{"formula": "α-cristobalite SiO2(101) with 4.9 single silanols per nm²", "case": "reaction O-H* + PO(OMe)3 → O-PO(OMe)2* + MeOH (first ligand exchange), 1.63 nm² cell", "xc": "transition-state theory on rev-vdW-DF2//r²SCAN+rVV10", "remark": "r2SCAN+rVV10 missed its lab check on barriers", "log10 of the rate of crossing the barrier in s⁻¹ (from the gas at 1 Torr, per free site, 200 °C)": -10.0, "log10 of the rate of crossing the barrier in s⁻¹ (from the gas at 1 Torr, per free site, 300 °C)": -8.5, "log10 of the rate of crossing the barrier in s⁻¹ (from the gas at 1 Torr, per free site, 400 °C)": -7.5, "log10 of the rate constant of crossing the barrier in s⁻¹ (from the adsorbed state, 100 °C)": -12.3, "log10 of the rate constant of crossing the barrier in s⁻¹ (from the adsorbed state, 200 °C)": -7.3, "log10 of the rate constant of crossing the barrier in s⁻¹ (from the adsorbed state, 300 °C)": -4.0}
{"formula": "otherwise Br-passivated Si(001)-2×1 surface", "case": "reaction SiH4(g) → SiH3* + H* (dissociative adsorption) at the two atoms of one dimer (bare Si and bare Si), surface supercell of 2.36 nm²", "xc": "transition-state theory on rev-vdW-DF2//r²SCAN+rVV10", "remark": "r2SCAN+rVV10 missed its lab check on barriers", "log10 of the rate of crossing the barrier in s⁻¹ (from the gas at 1 Torr, per free site, 400 °C)": 3.8, "log10 of the rate of crossing the barrier in s⁻¹ (from the gas at 1 Torr, per free site, 600 °C)": 3.6, "log10 of the rate of crossing the barrier in s⁻¹ (from the gas at 1 Torr, per free site, 800 °C)": 3.5, "log10 of the rate of crossing the barrier in s⁻¹ (from the gas at 1 Torr, per free site, 1000 °C)": 3.5, "log10 of the rate constant of crossing the barrier in s⁻¹ (from the adsorbed state, 400 °C)": 10.3, "log10 of the rate constant of crossing the barrier in s⁻¹ (from the adsorbed state, 600 °C)": 10.8}
{"formula": "otherwise H-covered 4H-SiC(0001) with bilayer steps", "case": "reaction SiH2Cl2(g) → SiHCl2* + H* (dissociative adsorption) at two neighbouring atoms of a step's edge (bare C and bare C), 2.62 nm² cell", "xc": "transition-state theory on ωB97M-V//r²SCAN+rVV10", "remark": "r2SCAN+rVV10 missed its lab check on barriers; a spin crossing wasn't calculated", "log10 of the rate of crossing the barrier in s⁻¹ (from the gas at 1 Torr, per free site, 1100 °C)": 2.6, "log10 of the rate of crossing the barrier in s⁻¹ (from the gas at 1 Torr, per free site, 1350 °C)": 2.7, "log10 of the rate of crossing the barrier in s⁻¹ (from the gas at 1 Torr, per free site, 1600 °C)": 2.8, "log10 of the rate constant of crossing the barrier in s⁻¹ (from the adsorbed state, 1100 °C)": 11.4}
{"formula": "Ge(111) terminated by one H atom per outermost Ge atom", "case": "reaction Ge-H* + MoO2Cl2 → Ge-MoO2Cl* + HCl (ligand exchange on a hydrogen-ended surface), surface supercell of 1.25 nm²", "xc": "transition-state theory on r²SCAN+rVV10", "remark": "not checked against measurements", "log10 of the rate of crossing the barrier in s⁻¹ (from the gas at 1 Torr, per free site, 100 °C)": -10.4, "log10 of the rate of crossing the barrier in s⁻¹ (from the gas at 1 Torr, per free site, 200 °C)": -7.9, "log10 of the rate of crossing the barrier in s⁻¹ (from the gas at 1 Torr, per free site, 300 °C)": -6.3, "log10 of the rate of crossing the barrier in s⁻¹ (from the gas at 1 Torr, per free site, 400 °C)": -5.1, "log10 of the rate constant of crossing the barrier in s⁻¹ (from the adsorbed state, 100 °C)": -2.4, "log10 of the rate constant of crossing the barrier in s⁻¹ (from the adsorbed state, 200 °C)": 0.8}
{"formula": "2×1-reconstructed Si₀.₅Ge₀.₅(100) surface, one F per dimer atom", "case": "etch step F2(g) → F (on its neighbour Si and a further Si) + F (on its neighbour Si), with the surface's Si-Si parted (the first reaction of F2 near the Ge-Si dimer bond of (*Si)2(*SiF)GeF), bonded neighbors of one Ge in the initial state: F (1.74 Å), Si (2.40 Å), Si (2.41 Å), Si (2.46 Å), lateral cell area 1.22 nm²", "xc": "transition-state theory on HSE06-D3(BJ)//r²SCAN+rVV10 with a ωB97M-V cluster correction", "remark": "r2SCAN+rVV10 missed its lab check on barriers; another bond may react more easily; one random arrangement of the alloy; the saddle may be that of another motion", "log10 of the rate of crossing the barrier in s⁻¹ (from the gas at 1 Torr, per free site, 25 °C)": 2.3, "log10 of the rate of crossing the barrier in s⁻¹ (from the gas at 1 Torr, per free site, 250 °C)": 2.8, "log10 of the rate of crossing the barrier in s⁻¹ (from the gas at 1 Torr, per free site, 600 °C)": 3.2}